First-principles data

PBEsol run on Ga3AlAs4(11-20) surface [P3m1, No. 156], 6.0 Å film finished: surface energy γ = 0.68 J m-2
PBE run on Mg2AsI(11-20) surface [R3m, No. 160], 8.9 Å film finished: surface energy γ = 0.25 J m-2